Simulation summary

| Formula | Symmetry | Case | Theory | Remark | Result |
|---|---|---|---|---|---|
| monoclinic gallia | - | N-Li pair (NO–LiGa), charge 0, spin 1/2, on the O site with 3 Ga at a mean 1.91 Å and the Ga site with 6 O at a mean 2.00 Å, about C1 symmetry, nucleus: O with 1 N at 1.36 Å and 1 Ga at 1.96 Å, 1.36 Å from the atom with the most spin | DD-PBE0 on HSE06 geometries | - | ¹⁷O isotropic hyperfine coupling constant -27.6 MHz; anisotropic ¹⁷O hyperfine coupling constant b (A∥ = a + 2b) -40.9 MHz; ¹⁷O nuclear quadrupole coupling e²Qq/h -11.3 MHz; spin-up minus spin-down electron count in the atom's Voronoi cell 0.220 electrons |
| α-Al2O3 | R-3c | Ca on Al's site next to Hf on Al's site, charge +2, spin 1, about C1 symmetry, nucleus: O with 4 Al at 1.88 to 2.16 Å and 1 O at 2.13 Å, 7.15 Å from the atom with the most spin | r2SCAN on HSE06 geometries | in a test radical the isotropic part was over 25% off the all-electron value | ¹⁷O isotropic hyperfine coupling constant -38.4 MHz; anisotropic ¹⁷O hyperfine coupling constant b (A∥ = a + 2b) -36.0 MHz |
| monoclinic hafnium dioxide | - | Zr-Nb pair (ZrHf–NbHf), charge -1, spin 1, about C1 symmetry, nucleus: O with 1 Zr at 1.99 Å, 1 Hf at 2.07 Å and 1 Nb at 2.12 Å, 2.12 Å from the atom with the most spin | HSE06 | - | ¹⁷O isotropic hyperfine coupling constant 3.38 MHz; anisotropic ¹⁷O hyperfine coupling constant b (A∥ = a + 2b) -1.38 MHz; ¹⁷O nuclear quadrupole coupling e²Qq/h -1.35 MHz; nuclear quadrupole coupling asymmetry η 0.46; spin-up minus spin-down electron count in the atom's Voronoi cell 0.072 electrons; s-projected spin magnetization within the atom's PAW sphere -0.001 electrons |
| monoclinic ZrO2 | P21/c | Cl on O's site next to Ta on Zr's site, charge 0, spin 1, on the O site with 3 Zr at a mean 2.09 Å, about C1 symmetry, nucleus: O with 2 Zr at 2.05 to 2.08 Å and 1 Ta at 2.14 Å, 2.14 Å from the atom with the most spin | HSE06 | - | ¹⁷O isotropic hyperfine coupling constant 2.63 MHz; anisotropic ¹⁷O hyperfine coupling constant b (A∥ = a + 2b) 1.38 MHz; ¹⁷O nuclear quadrupole coupling e²Qq/h -2.08 MHz; nuclear quadrupole coupling asymmetry η 0.53; spin-up minus spin-down electron count in the atom's Voronoi cell 0.067 electrons; s-projected spin magnetization within the atom's PAW sphere -0.001 electrons |
| ordered Hf₀.₅Zr₀.₅O₂ | Pc, no. 7 | Ti-Al pair (TiHf–AlZr), polar orthorhombic phase, Hf and Zr in alternate (001) planes, charge 0, spin 1/2, about C1 symmetry, nucleus: O with 1 Al at 1.98 Å, 1 Zr at 2.03 Å and 1 Hf at 2.14 Å, 2.47 Å from the atom with the most spin | PBEsol on HSE06 geometries | a lower, rearranged state exists | ¹⁷O isotropic hyperfine coupling constant -13.7 MHz; anisotropic ¹⁷O hyperfine coupling constant b (A∥ = a + 2b) -24.8 MHz; ¹⁷O nuclear quadrupole coupling e²Qq/h -1.77 MHz; spin-up minus spin-down electron count in the atom's Voronoi cell 0.159 electrons |